Calculated properties

[PBEsol] PtHgF₆ in R-3, under uniaxial strain of -1.6% in the [0001] direction: volume per atom = 14.2 A^3/atom
[r²SCAN+D3(BJ)] TiPt₄Te₁₀ in C2/m, P = 3 GPa: a-axis lattice constant = 22.47 Å, b-axis length = 3.969 Å, c = 8.685 Å, crystallographic density Dx = 9.607 g/cc, average nearest-neighbor distance = 2.685 Å, mean bond length between the Ti site and its 6 nearest neighbours = 2.733 Å
[PBEsol] MgInGaSiO6 in R3: ΔHf = -2.29 eV atom⁻¹
[rVV10] CrFe₅Tl₂ in I4/mmm: net spin moment = 1.32 μB/atom
[PBEsol] UCd₂P₂O₁₀ in C2/m (remark: doubtful): conventional unit-cell parameter β = 111.1 °
[r²SCAN+D3(BJ)] SeOH₂ in Pca2₁, P = 4.5 GPa: volume per atom = 10.2 A^3/atom
[r2SCAN] Y₂BiN₂ in I4/mmm (remark: doubtful: the cell is unstable against strain in DFT): stiffness matrix element C11 = 32.84 GPa, stiffness matrix element C12 = 52.82 GPa, stiffness matrix element C13 = 22.17 GPa, stiffness matrix element C33 = 35.78 GPa, stiffness matrix element C44 = 5.46 GPa
[PET-OMAD-S (machine-learned potential)] ZrTiSn2S8 in C2/m: K0 = 39 GPa
[HSE06] NaBaAgHfS₄ in P-42₁m: total energy with respect to the I-4-ordered phase = 6.479 meV/atom
[HSE06] white tin (tin): N(E) within ~0.2 eV of EF = 0.402 states/eV per atom, mean Fermi speed = 14.52 10⁵ m/s
[rev-vdW-DF2] tungsten oxytetrachloride in I4: modulus of rigidity (Hill average) = 11.15 GPa, E_VRH = 27.30 GPa, stiffness matrix element C11 = 17.67 GPa, stiffness matrix element C12 = 9.64 GPa, stiffness matrix element C13 = 8.16 GPa
[rVV10] carbon disulfide in P4₂/mnm: volume per atom = 25.5 A^3/atom